DFT results

Crystal, Symmetry, Case, Theory, Remark, Result
tetragonal Sc2AgZn, P4/mmm, "Ta-on-Sc substitution, 1 in 16", DFT-PBEsol, -, DOS near EF (about ±0.4 eV) 0.896 states/eV per atom
cubic RuCoGaSi, F-43m, "neutral Co vacancy, 32-atom cell", DFT-PBEsol, -, DOS near EF (about ±0.4 eV) 0.394 states/eV per atom
orthorhombic RhCuZn6, Pmm2, "neutral Rh vacancy, 32-atom cell", DFT (LDA), -, DOS near EF (about ±0.4 eV) 0.296 states/eV per atom
rock-salt InAs, Fm-3m, "Cd substituting for In, 1 in 16", DFT-r2SCAN, doubtful: this method may have relaxed the cell to another structure than the given one, DOS near EF (about ±0.4 eV) 0.517 states/eV per atom
Zr3Cr8Al, P3m1, -, DFT-HSE06, -, DOS near EF (about ±0.4 eV) 0.717 states/eV per atom
hexagonal ScSb, P63/mmc, "neutral Sb interstitial, 32-atom cell", HSE03, -, DOS near EF (about ±0.4 eV) 0.232 states/eV per atom
hexagonal Zr3C2Si, P63/mmc, "neutral C vacancy, 36-atom cell", DFT-PBEsol, -, DOS near EF (about ±0.4 eV) 0.354 states/eV per atom
hexagonal Nb5Ga4, P63/mcm, "Li-on-Ga substitution (9-fold site), 1 in 16", DFT-r2SCAN, -, DOS near EF (about ±0.4 eV) 0.490 states/eV per atom
MoAl5, P6322, "Mn substituting for Mo, 1 in 6", MS-B86bl, -, DOS near EF (about ±0.4 eV) 0.217 states/eV per atom
CaRuPtSi2, I-4m2, "neutral Ru-on-Pt antisite, 25-atom cell", DFT-HSE06, -, DOS near EF (about ±0.4 eV) 0.288 states/eV per atom
YZrGe, I4/mmm, "Al substituting for Ge, 1 in 10", WC, -, DOS near EF (about ±0.4 eV) 1.042 states/eV per atom
trigonal Pd3Au4AgSn8, P-3m1, "Zn-on-Sn substitution (site 4 of 4), 1 in 24", r²SCAN+SOC, -, DOS near EF (about ±0.4 eV) 0.362 states/eV per atom
triclinic CaAl3Ge, P1, -, DFT-HSE06, doubtful, DOS near EF (about ±0.4 eV) 0.346 states/eV per atom
tetragonal W2RhAl5, P4/mmm, "neutral Al vacancy (next to 6 Al, 2 Rh and 4 W), 32-atom cell", SCAN, -, DOS near EF (about ±0.4 eV) 0.593 states/eV per atom
rhombohedral Cr3GaHfSe8, R3m, "neutral Cr vacancy, 26-atom cell", DFT-PBEsol, -, DOS near EF (about ±0.4 eV) 0.380 states/eV per atom; near-EF spin polarization 58.47 %; net magnetic moment of the simulation cell (spin only) 12.02 Bohr magnetons; largest atomic spin magnetic moment 2.731 Bohr magnetons
monoclinic Co2NiPtCu6, Pm, -, r²SCAN+rVV10, -, DOS near EF (about ±0.4 eV) 0.535 states/eV per atom; near-EF spin polarization -25.17 %; largest atomic spin magnetic moment 1.991 Bohr magnetons
NiAl2O4 spinel, -, "Sn-on-Al substitution, 1 in 16", PBEsol+SOC, -, DOS near EF (about ±0.4 eV) 0.408 states/eV per atom; net magnetic moment of the simulation cell (spin only) 14.96 Bohr magnetons; largest atomic spin magnetic moment 1.525 Bohr magnetons; maximum on-site orbital magnetic moment (absolute value) 0.217 Bohr magnetons
tetragonal W3MoCu2Al10, P4/mmm, -, SOGGA, -, DOS near EF (about ±0.4 eV) 0.183 states/eV per atom
Hf2IrAl3, R-3m, "neutral Ir vacancy, 24-atom cell", DFT-HSE06, -, DOS near EF (about ±0.4 eV) 0.483 states/eV per atom
Ba4Zn4N, I4/mmm, "neutral Zn interstitial, 36-atom cell", DFT-r2SCAN, -, DOS near EF (about ±0.4 eV) 0.644 states/eV per atom
hexagonal Zr3Ti2Ir3, P63/mcm, "Fe-on-Ir substitution, 16.7% Fe", DFT (LDA), -, DOS near EF (about ±0.4 eV) 1.018 states/eV per atom
beta′-AgCd, -, -, DFT-r2SCAN, -, DOS near EF (about ±0.4 eV) 0.248 states/eV per atom
MgNiP, P63/mmc, "Se substituting for P, 1 in 8", DFT-HSE06, -, DOS near EF (about ±0.4 eV) 0.360 states/eV per atom
rhombohedral Ba2ZnAl, R3m, "Ge-on-Al substitution, 1 in 7", DFT-r2SCAN, -, DOS near EF (about ±0.4 eV) 0.927 states/eV per atom
trigonal TiSi4TaC6, P3m1, -, r²SCAN+SOC, -, DOS near EF (about ±0.4 eV) 0.164 states/eV per atom
hexagonal Ti5Sn3, P63/mcm, "Hf-on-Ti substitution (15-fold site), 1 in 20", DFT-HSE06, -, DOS near EF (about ±0.4 eV) 0.508 states/eV per atom
monoclinic Y15LuAs2P6Te8, Cm, -, HSE12, -, DOS near EF (about ±0.4 eV) 0.288 states/eV per atom
rhombohedral Mn4As6S3, R3m, "P-on-As substitution (site 2 of 4), 1 in 12", DFT-r2SCAN, "doubtful: the average over energy may be far from the value at the Fermi level itself, and can even change the other way", DOS near EF (about ±0.4 eV) 0.156 states/eV per atom
Nb2AlC MAX phase, P63/mmc, "Mg substituting for Al, 1 in 8", DFT-r2SCAN, -, DOS near EF (about ±0.4 eV) 0.355 states/eV per atom
orthorhombic Mg5YPt, Cmcm, -, DFT-PBEsol, -, DOS near EF (about ±0.4 eV) 0.484 states/eV per atom
HfZrCu2Sn4, P4mm, "neutral Zr-on-Cu antisite, 32-atom cell", DFT-HSE06, -, DOS near EF (about ±0.4 eV) 0.330 states/eV per atom
cubic Cs2NaWF6, Fm-3m, "neutral Na interstitial, 30-atom cell", DFT-PBEsol, "doubtful: the average over energy may be far from the value at the Fermi level itself, and can even change the other way", DOS near EF (about ±0.4 eV) 0.791 states/eV per atom